Simulation summary

crystal	method	remark	result
surface reaction cyclo[C(CH2CH3)CHCH(O)CHCH](ads) → cyclo[C(CHCH3)CHCH(O)CHCH](ads) + H(ads) on Ru(10-11)	harmonic transition-state theory on optB88-vdW//rev-vdW-DF2	the same calculation in rev-vdW-DF2 missed its lab check on barriers	base-10 logarithm of the forward reaction rate constant in s⁻¹ at 200 °C 11.5; base-10 logarithm of the forward reaction rate constant in s⁻¹ at 300 °C 11.7; base-10 logarithm of the forward reaction rate constant in s⁻¹ at 400 °C 11.9; log10(k_rev/s⁻¹) at 300 °C, per site at unit coverages 6.9
elementary step CH2CHCCH2* + O* → CH2CHCCH* + OH* on Mo(110)	harmonic transition-state theory on RPBE//rev-vdW-DF2	a lower path, on which other bonds change too, may exist	base-10 logarithm of the per-site forward rate constant in s⁻¹ at 200 °C and unit coverages -2.7; base-10 logarithm of the per-site forward rate constant in s⁻¹ at 300 °C and unit coverages 0.2; base-10 logarithm of the per-site forward rate constant in s⁻¹ at 400 °C and unit coverages 2.2; log10(k_rev/s⁻¹) at 300 °C, per site at unit coverages 3.7